Crystal  Symmetry  Case  Functional  Remark  Result
Mg2PtSn  P63/mmc  (0001) facet, d_slab = 12.6 Å  LDA  -  work function 3.0 eV
Pb6S2Te3Se  C2  -  PBEsol  -  mean atomic volume 30 Å³ per atom
RuSn3Pb5  Amm2  -  r²SCAN  -  formation energy from the elements 0.1 eV per atom
WPt3  Pmmn  (100) facet, d_slab = 9.1 Å  MS-B86bl  doubtful: it includes the strain energy of another functional's geometry  surface energy per unit area 2.1 J m⁻²
Co6BSi2  P-62m  -  SevenNet-0 (machine-learned potential)  doubtful: it relaxed to a cell whose proportions differ from the given one's by over 8%  elastic constant C44 126.2 GPa; isotropic Poisson ratio (VRH) 0.341; polycrystalline longitudinal sound velocity 6.738 km/s; S-wave velocity of the polycrystalline material 3.312 km/s; Debye temperature from elastic constants 509.9 K
Ca5P3H  P63/mcm  neutral vacant phosphorus site, relative to the pure elements, supercell of 36 atoms  PBEsol  -  formation enthalpy 4.0 eV
Pt7Cu5  P4mm  -  WC  doubtful: it includes the strain energy of another functional's geometry  formation energy from the elements -0.1 eV per atom
RbK3In4Sb4H4  R3m  -  PBEsol  doubtful  directionally averaged hole effective mass (harmonic mean) 0.199 mₑ
Pd3InAs  P1  neutral In vacancy (site 1 of 2), 30-atom cell  OFR2  -  DOS within ~0.4 eV of EF 0.424 states/eV per atom
Li2BrI  I-42d  (110) facet, d_slab = 8.6 Å  r²SCAN  -  ionization potential 7.0 eV
LaPtGe2  Cmcm  (001) facet, d_slab = 4.4 Å  rev-vdW-DF2  -  work function 4.0 eV
LaYCrN4  P21/m  (100) surface, 10.5 Å film  PBEsol  -  calculated lowest direct bandgap 1.193 eV
Sc4AgZn  P4/mmm  substitutional aluminum on the zinc site, 1 in every 4 substituted  PBEsol  -  substitutional energy -0.2 eV
SrRuSi3  I4mm  (100) facet, d_slab = 4.2 Å  HSE06  doubtful: it includes the strain energy of another functional's geometry  surface energy per unit area 1.2 J m⁻²
Sc5As4Se  I4/m  neutral Sc interstitial, 30-atom cell, from the pure elements  PBEsol  -  formation enthalpy 4.3 eV
Li2SrSe2  P-3m1  (11-20) surface, 12.9 Å film  TPSS  doubtful: it includes the strain energy of another functional's geometry  surface energy per unit area 0.5 J m⁻²